Crystal  Space group  Theory  Remark  E$_{f}$ [eV/atom]  observed
BiScO$_{3}$ (bismuth scandate)  R3c  DFT-r2SCAN  doubtful: it includes the strain energy of another functional's geometry  -2.59  -
La8Ag2Al  C2/m  r²SCAN+SOC  -  -0.18  -
Ba$_{2}$MgS$_{2}$I$_{2}$  I4/mmm  DFT-r2SCAN  -  -2.15  -
Ti$_{3}$Au$_{3}$Zn$_{3}$AlGa$_{2}$  P$\bar{1}$  DFT-HSE06  -  -0.36  -
ZrTiCo$_{2}$Ni$_{12}$  I4/mmm  PET-OMat-S (machine-learned potential)  -  -0.17  -
Ti$_{2}$C (dititanium carbide)  P$\bar{6}$2m  MACE-MPA-0 (machine-learned potential)  -  -0.36  -
Pb4CdSTe4  R-3m  DFT-r2SCAN  -  -0.51  -
Pb$_{6}$TeSe$_{3}$Br$_{4}$  P1  revTPSS  doubtful: it includes the strain energy of another functional's geometry  -0.70  -
AuCu$_{4}$  Immm  PET-OMat-S (machine-learned potential)  -  -0.02  -
Sn2ZnO3  Pmmn  r²SCAN+D3(BJ)  -  -1.31  -
corundum-type gallia  -  DFT (LDA)  -  -2.19  Ga2O3 (C2/m): formation enthalpy -1089 kJ/mol (298.15 K)
V$_{3}$Mo$_{3}$Sb$_{2}$  R32  DFT-PBEsol  -  -0.17  -
NiAg2Cu2Al5  Cm  MS-PBEl  doubtful: it includes the strain energy of another functional's geometry  -0.26  -
Ni5AlSeS  Cmcm  DFT-HSE06  doubtful: it includes the strain energy of another functional's geometry  -0.45  -
Ca$_{5}$MgTe$_{4}$S$_{2}$  C2/m  r²SCAN+D3(BJ)  doubtful: it includes the strain energy of another functional's geometry  -1.92  -
CsTiSe$_{2}$  C2/c  SevenNet-0 (machine-learned potential)  -  -1.34  -
MgCd$_{3}$Hf$_{4}$Pt$_{6}$  Pm  DFT-PBEsol  doubtful: it relaxed to a cell whose proportions differ from the given one's by over 8%  -0.72  -
AcSbOSe$_{2}$  P4/nmm  r²SCAN+D3(BJ)  -  -1.86  -
Y2SbTe  P4/mmm  TM  doubtful: it includes the strain energy of another functional's geometry  -1.36  -
LiAgMoO$_{4}$  I$\bar{4}$  DFT-r2SCAN  -  -1.78  -
Mg$_{3}$Si$_{2}$  P4/mbm  TM  -  -0.10  -
YTlGeBr6  P312  PET-OMat-S (machine-learned potential)  -  -1.40  -
Sc3Au2Al4  C2/m  MACE-MPA-0 (machine-learned potential)  -  -0.64  -
Ni$_{3}$AuZn$_{2}$  P4/mmm  AM05  doubtful: it includes the strain energy of another functional's geometry  -0.17  -
Rb$_{2}$IrO$_{2}$F$_{4}$  C2/m  DFT-r2SCAN  -  -1.99  -
NaTeAsO$_{5}$  P$\bar{1}$  DFT-r2SCAN  -  -1.49  -
BiGaSnTe  R3m  DFT (LDA)  doubtful: it includes the strain energy of another functional's geometry  -0.05  -
Ag3In  Pmmn  DFT-PBEsol  -  -0.07  -
Cu3Au-type VIr$_{3}$  -  MACE-MPA-0 (machine-learned potential)  -  -0.47  -
Ni$_{6}$Cu$_{3}$Sn$_{2}$Sb  P$\bar{3}$m1  optPBE-vdW  doubtful: it includes the strain energy of another functional's geometry  -0.08  -
HfZr3TiN5  I4mm  PET-OMat-S (machine-learned potential)  -  -1.78  -
Au2ZnGa2  P-3m1  PET-OMat-S (machine-learned potential)  -  -0.19  -